shorted metal-ferroelectric-metal structure of Pca2_1 Hf0.5Zr0.5O2(001) with O-terminated RuO2(100) as top and bottom electrodes, 8 cation planes thick, ordered alloy, rutile RuO2 strained to fit the film, abrupt single-domain model, polarization counted from cubic fluorite, with 1/2 O added and 1/2 H added for each outermost cation at its top interface, at the top electrode / spin-polarized r²SCAN+rVV10 on geometries relaxed without spin (remark: the same calculation in r2SCAN+rVV10 missed its lab check; sensitive to spin; includes any change in the interface's bonding) / change in electron Schottky barrier height on polarization reversal (P away from minus toward the electrode): -0.04 eV
slab of Pca2_1 Hf0.5Zr0.5O2(111) in contact on both sides with the (111) surface of short-circuited platinum electrodes, 6 cation planes thick, ordered alloy, fcc Pt strained to fit the film, abrupt single-domain model, polarization counted from cubic fluorite, with 1/2 O added for each outermost cation at its top interface, at the top electrode / r²SCAN+rVV10 (remark: this method missed its lab check; an electrode reconstructed; includes any change in the interface's bonding) / change in electron Schottky barrier height on polarization reversal (P away from minus toward the electrode): -0.39 eV / effective screening length: -0.050 Å
w-Al0.67Sc0.33N(0001) capacitor (Mo(110) electrodes, shorted, V = 0), 8 cation planes thick, ordered alloy with zigzag chains of the rarer cation, bcc Mo strained to fit the film, abrupt single-domain model, with 1/3 N added for each outermost cation at its top interface, at the top electrode / LDA on r²SCAN+rVV10 geometries (remark: the same calculation in r2SCAN+rVV10 missed its lab check; an electrode reconstructed; includes any change in the interface's bonding) / change in electron Schottky barrier height on polarization reversal (P away from minus toward the electrode): -0.36 eV
shorted metal-ferroelectric-metal structure of Pca2_1 Hf0.5Zr0.5O2(001) with W(110) as top and bottom electrodes, 8 cation planes thick, ordered alloy, bcc W strained to fit the film, abrupt single-domain model, polarization counted from cubic fluorite, with Ti in place of all the outermost cations at its top interface, at the top electrode / PBEsol with a finer k-mesh on r²SCAN+rVV10 geometries (remark: the same calculation in r2SCAN+rVV10 missed its lab check; includes any change in the interface's bonding) / change in electron Schottky barrier height on polarization reversal (P away from minus toward the electrode): -0.33 eV